rock-salt MgO, complex formed by boron replacing magnesium and titanium replacing magnesium, lowest-energy structure taken separately for each charge / DD-r²SCAN (remark: not checked against measurements) / V_rel (q = +3, E_F = VBM) 6.1 Å3 / V_rel (q = +3, E_F = CBM) 37.2 Å3 / lower bound over defect orientations of the formation energy change per unit tensile biaxial strain in the (001) plane, charge +3, Fermi level at VBM -108 meV/% / largest (most positive) strain derivative of the formation energy among defect orientations, (001) biaxial tension, charge state +3, Fermi level at the valence band maximum -74 meV/% / rate of change of the formation energy with uniaxial-stress tensile strain along [110], q = +3, Fermi energy at the valence band edge, lowest value over orientations -73 meV/% / formation energy change per unit tensile strain under [110] uniaxial stress, highest value over orientations, q = +3, E_F at the valence band maximum -3 meV/%
bare W(110) surface, band of the antisymmetric W-O stretch of O bonded to three W (2 modes per cell) at the reacting site after the step MoO2Cl2 → MoOCl2* + O*, simulation cell of 1.1 nm² / r²SCAN+rVV10 (remark: such values missed their lab check in r2SCAN+rVV10; the product may have lower forms) / mean harmonic wavenumber weighted by IR intensity 383 cm-1
gaseous HCS, name: thioformyl radical / binary-encounter-Bethe (BEB) theory on G0W0 levels//ωB97X-D3(BJ) (remark: this method missed its lab check) / maximum total ionisation cross section by electron impact 6.05 Å²
a single Ta adatom at an A step (with a square microfacet) of Ni(111) / RPBE (remark: the same calculation in r2SCAN+rVV10 missed its lab check on metal adatoms; the adatom is metastable, as it's lower once it enters or rearranges the surface) / adsorption energy at the base of the step, with respect to an isolated atom (negative means binding) -7.168 eV
dried non-crystalline SiO2 with strained, surface-exposed Si and free OH at an areal density of 1.4 nm⁻², surface Si atom (bonded to 4 O, and to C of the adsorbate; 1.4 Å below the adsorbate-free surface's top heavy atom) beside intact adsorbed HfCp2Me2, surface coverage 0.69 nm⁻² / r²SCAN on r²SCAN+rVV10 geometries (remark: one small patch, and a learned potential made the glass; the surface is metastable, as it has a lower form; partly dissociated, with a bond stretched by over 18%; at best metastable, as a reacted form is lower) / ground-state Bader charge of Si 3.17 e / net Bader charge of the core-ionized silicon atom, core-hole charge included 3.03 e
reaction Ni(tmeda)Cl2* → Ni(tmeda)Cl* + Cl* on Ni/Si-terminated NiSi(010) (axes b < a < c), tmeda: tetramethylethylenediamine / rev-vdW-DF2 (remark: this method missed its lab check; the barrier may be too low, as DFT didn't follow the whole path; it probably has a faster way to split) / forward activation barrier from the adsorbed reactant 0.18 eV / apparent activation energy relative to the gas-phase reactant -2.79 eV
pristine Rh(111), ordered monolayer of the carboxylic acid C9H18O2 (R-COOH → RCOO* + ½ H2, R = octyl), 4.6 molecules/nm², 2 per cell / rev-vdW-DF2 (remark: this kind of calculation missed its lab check) / film thickness from the topmost atom of the uncoated substrate to the topmost atom of the monolayer, ignoring hydrogen 10.8 Å
α-GaN, complex formed by cadmium replacing gallium and iron replacing gallium, charge -1, spin 5/2, about Cs symmetry, nucleus: Cd with 4 N at 2.17 to 2.19 Å, part of the defect, 3.19 Å from the atom with the most spin / DFT-HSE06 (remark: the isotropic part lacks core polarization) / ¹¹¹Cd principal hyperfine coupling of smallest magnitude -0.96 MHz / middle-magnitude eigenvalue of the ¹¹¹Cd hyperfine tensor A -2.42 MHz / largest-magnitude principal value of the ¹¹¹Cd hyperfine tensor -6.70 MHz
Mn at the Ta-terminated Cu(111)/B1-TaN(111) coincidence interface, solute at the most open of the Cu sites, 0.72 nm² of interface per solute, matching 13:9 surface unit cells, rotated 13.9°, TaN at -2.3% and -2.3% strain / DFT-r2SCAN (remark: not checked against measurements; an idealized interface, with no sites tried inside the TaN; the partner has distorted) / segregation energy relative to a substitutional site in bulk Cu (negative = favorable segregation) -0.08 eV
C (Fd-3m, no. 227), substitutional tungsten dopant, total magnetization (μB): 0 for q = +2, 1 for q = +1 / DD-r²SCAN (remark: such values missed their lab check) / ΔE_rel at q = +2, initial geometry q = +1 0.87 eV / Huang–Rhys factor S for relaxation in charge state +2 from the geometry of charge state +1 28 / 1D effective phonon energy ħΩ, charge +2, +2/+1 CCD 31 meV / ΔE_rel at q = +1, initial geometry q = +2 0.91 eV / Huang–Rhys factor S for relaxation in charge state +1 from the geometry of charge state +2 40 / 1D effective phonon energy ħΩ, charge +1, +2/+1 CCD 23 meV
second intermediate in the aqueous cleavage of the Si-Si bond of SiH(OH)-Si on an edge of a ten-atom cage cut from silicon and capped with H, as on a (100) face (a cluster model of silicon) by F⁻ with NH4⁺, 3 further explicit waters, etchant at 1 mol/L, its parts already together, associative path; at this point: with the bond broken and a new group on the center / B3LYP-D4/C-PCM / Si(central)–Si(leaving) bond length 4.167 Å / silicon–fluorine distance in the new bond 1.636 Å / ∠(new ligand–central atom–leaving group) 99 °
the gas-phase protolysis Ti(NH2)2CpCl + NH3 → Ti(NH2)3Cp + HCl / transition-state theory with Eckart tunneling on PBE0-D3(BJ)//ωB97X-D3(BJ) (remark: the same calculation in ωB97M-V missed its lab check on rates; a lower saddle may exist) / log10 of the high-pressure-limit rate constant (cm³ molecule⁻¹ s⁻¹) at 100 °C -26.6 / log10 of the high-pressure-limit rate constant (cm³ molecule⁻¹ s⁻¹) at 200 °C -23.6 / log10 of the high-pressure-limit rate constant (cm³ molecule⁻¹ s⁻¹) at 300 °C -21.6 / log10 of the high-pressure-limit rate constant (cm³ molecule⁻¹ s⁻¹) at 400 °C -20.2
bare (100) facet of NiO, ligand transfer O* + SOCl2 → O-SOCl* + Cl*, which hands Cl to a top Ni atom (originally bonded to 5 O), cell area 1.38 nm² / r²SCAN+rVV10 (remark: the saddle covers only a later part of the step; the saddle may be that of another motion) / ZPE(TS) − ZPE(separated reactants) 0.05 eV
SiH4 on the Si-terminated tetragonal WSi2(112) surface at an initial Br coverage of 6.4 atoms/nm², A = 1.24 nm² / rev-vdW-DF2 (remark: the surface itself rearranges; the layer has a lower arrangement that the search missed) / sum of net atomic Bader charges over the adsorbate -0.01 e / ΔΦ (after minus before adsorption) 0.00 eV / upper end of the adsorbate's harmonic vibrational spectrum 2186 cm-1
transition state of the gas-phase ligand exchange Ni(acac)2 + Al(CH3)3 → Ni(acac)(CH3) + Al(acac)(CH3)2, triplet path, step 2 of 2; acac: acetylacetonate / ωB97X-D3(BJ) / net spin population on the first reactant fragment 1.84
the reaction Al(MeCp)I* → Al(MeCp)* + I* on Al-terminated D023-ZrAl3(110) / harmonic transition-state theory on optB88-vdW//rev-vdW-DF2 (remark: the same calculation in rev-vdW-DF2 missed its lab check on barriers; no saddle was found on the path) / lg(k_rev/s⁻¹) at 300 °C, site-normalised, unit coverages 12.0
reaction MoO2(acac)2* → MoO(acac)2* + O* on Mo(110) precovered with 14.3 Zn per nm², 1.75 nm² cell, acac: acetylacetonate / rev-vdW-DF2 / r(Mo···O) of the scissile bond in the transition structure 2.74 Å / TS imaginary mode frequency with a frozen slab (absolute value) 40 cm-1 / q_ads(TS), net Bader charge -1.60 e / E_ZPE(TS) − E_ZPE(IS) -0.02 eV
product complex for the gas-phase ligand-exchange reaction HfI4 + GeH4 → HfHI3 + GeH3I, singlet state / ωB97M-V//ωB97X-D3(BJ) (remark: not checked against measurements) / relative enthalpy ΔH at 298 K (isolated reactants taken as zero) 82.0 kJ/mol
interstitial oxygen in amorphous indium gallium zinc oxide (In:Ga:Zn = 2:1:2), at a site where it rests at charge 0 as a peroxide ion, with O bonded to Ga at 1.93 Å, In at 2.32 Å, In at 2.50 Å, and O bonded to Ga at 1.99 Å, Zn at 2.05 Å, Fermi level at the conduction band minimum, against ½O2 / DFT-r2SCAN (remark: a learned potential made the glass; not checked against measurements, and a related check on crystals missed; one site in one model; includes a lasting rearrangement of the glass) / formation energy in charge state -2 -0.40 eV
m-HfO2, complex formed by lutetium replacing hafnium and sulfur replacing oxygen, charge +1, on the O site with 3 Hf at 2.04 to 2.14 Å, atom: O with 1 S at 1.72 Å, 2 Hf at 2.14 to 2.49 Å and 1 Lu at 2.21 Å, 1.7 Å from the defect / HSE06 ΔSCF on r²SCAN geometries (remark: such values missed their lab check) / O 1s binding energy shift with respect to the corresponding site in the pristine bulk 2.13 eV / O 1s binding energy minus its site-averaged value in the defect-free lattice 1.88 eV
TiSi2 (Cmcm), P trapped at a vacancy of Si, the lowest of the inequivalent Si sites, P next to 2 Si and 6 Ti / DFT-r2SCAN (remark: rough, from a coarse k-mesh) / trace of the relaxation volume tensor -1.2 Å3
amorphous gallium-zinc oxide (1:1 Ga:Zn), Ga atom (bonded to 4 O; 2.92 Å from the defect) at an O vacancy with one H 2.4 Å away (charge -1; as H on metal; the missing O was bonded to 1 Ga and 2 Zn; the metals nearest to the vacant site are Ga at 1.4 Å, Zn at 1.6 Å, Zn at 1.7 Å, Ga at 3.3 Å and Ga at 3.4 Å) / LAK on r²SCAN geometries (remark: such values missed their lab check; a learned potential made the glass; metals trap two of the electrons) / ⁷¹Ga quadrupole coupling C_Q (eQV_zz/h) -15.2 MHz
the reaction AlH(N(CH3)3)* → AlH* + N(CH3)3* on Al/Ru-terminated RuAl(110) / harmonic transition-state theory on RPBE//rev-vdW-DF2 / log10 of the forward rate coefficient in s⁻¹ at 200 °C 2.7 / log10 of the forward rate coefficient in s⁻¹ at 300 °C 4.6 / log10 of the forward rate coefficient in s⁻¹ at 400 °C 6.0 / lg(k_rev/s⁻¹) at 300 °C, site-normalised, unit coverages 11.5
wurtzite AlN (P63mc), B on Al's site next to a vacancy of N, charge 0, spin 1/2, about Cs symmetry, nucleus: Al with 3 N at 1.89 to 1.90 Å, 3.36 Å from the atom with the most spin / PBEsol on HSE06 geometries (remark: the isotropic part lacks core polarization) / isotropic component of the aluminum-27 hyperfine interaction 46.9 MHz / axial part b of the aluminum-27 hyperfine interaction (A∥ = A_iso + 2b) 4.86 MHz
amorphous gallium-zinc oxide (2:1 Ga:Zn), 12 non-hydroxyl O atoms (those within 4 Å of the defect) at interstitial H (charge -1; as a hydroxyl; nearest metals Ga at 2.4 Å, Zn at 2.5 Å, Zn at 3.1 Å, Ga at 3.1 Å and Zn at 3.2 Å) / DFT-r2SCAN (remark: not checked against measurements; a learned potential made the glass; it may ionize in a larger cell; metals trap two of the electrons; without the cell's charged background, about 0.2 eV higher per unit of positive charge) / average initial-state O 1s BE shift vs. the same atoms in the defect-free cell -0.20 eV
dissociation of Nb(CH3)3Cl2* into Nb(CH3)2Cl2* and CH3* on the Si-terminated NbSi2(10-12) slab precovered by CH3 at 6.5 per nm², A = 1.53 nm² / rev-vdW-DF2 (remark: this method missed its lab check on clean surfaces' barriers; the barrier may be far too high, as the path may not begin at the reactant's lowest pose; the saddle has no imaginary mode on a rigid slab; the surface itself rearranges; the layer rearranges into a higher form than its reference, and a lower one may exist; may include a further rebuilding of the surface) / apparent activation energy relative to the gas-phase reactant 0.96 eV
gas-phase Ni(dmap)2 + CH3 ⟶ Ni(CH3N(CH3)CH2C(CH3)O)(dmap) + CH4, dmap: 1-dimethylamino-2-propoxide / PW6B95-D3(BJ)//ωB97X-D3(BJ) (remark: the same calculation in ωB97M-V missed its lab check on activation energies) / enthalpy of the doublet transition state relative to the separated reactants at 298 K 9.1 kJ/mol
N on Si's site with added H near the interface of nitrided SiO2 on 4H-SiC(11-20), 2.3 Å into the 4H-SiC from interface 1 / DFT-HSE06 (remark: one site in one model; a metastable level; this method missed its lab check) / position of the -1/-2 charge transition level relative to the valence-band maximum of 4H-SiC 2.87 eV
Cu2O (Pn-3m), Mg on Cu's site, net spin 1 μB at charge 0 and 0 μB at charge -1, in a metastable form at charge 0 / DFT-HSE06 / (0/−) charge transition level above the VBM 1.69 eV / (0/−) charge transition level below the CBM 0.34 eV
the reaction CuCl* + H* → Cu* + HCl* on Al/Cu-terminated η2-CuAl(001) (axes b < c < a) / harmonic transition-state theory on optB88-vdW//rev-vdW-DF2 (remark: the same calculation in rev-vdW-DF2 missed its lab check on barriers; only an estimate, as no saddle converged) / 200 °C forward rate constant per site at unit coverages, log10(k/s⁻¹) -7.3 / 300 °C forward rate constant per site at unit coverages, log10(k/s⁻¹) -3.7 / 400 °C forward rate constant per site at unit coverages, log10(k/s⁻¹) -1.1 / lg(k_rev/s⁻¹) at 300 °C, site-normalised, unit coverages 12.6
layer of (100)-oriented o-Hf0.5Zr0.5O2 with an amorphous SiO2 underlayer, Zr atom (bonded to 1 F at 2.13 Å and 6 O at 2.13 to 2.34 Å; bonded to the added F; 1.6 Å into the orthorhombic Hf0.5Zr0.5O2 from the interface) at an O vacancy with added F (charge 0; spin moment 1 μB; 0.7 Å into the orthorhombic Hf0.5Zr0.5O2 from the interface) in a stack / HSE06 ΔSCF (remark: atoms' shifts narrowly missed their lab check; one small model of the interface; the alloy is an ordered stand-in; the mean of any spin-split line) / chemical shift of the Zr 3d line relative to its mean in defect-free orthorhombic Hf0.5Zr0.5O2 -1.87 eV
CrSi2 (P6222), C40 structure, in shear on (11-21) along [1-100], other stresses relaxed / DFT-r2SCAN / lowest Christoffel eigenvalue ρv² over all propagation directions at 21% shear strain 18.6 GPa